Simulation summary

| Formula | Symmetry | Method | Enthalpy of formation [eV/atom] |
|---|---|---|---|
| MgCd4TeS4 | Imm2, no. 44 | BEEF-vdW | -0.75 |
| Zr3NiN | Cmcm | DFT (r2SCAN) | -1.06 |
| Mg3Y2La | P4/mmm, no. 123 | DFT (r2SCAN) | -0.12 |
| Ag2CuSiTe4 | I-42m, no. 121 | DFT (PBEsol) | -0.02 |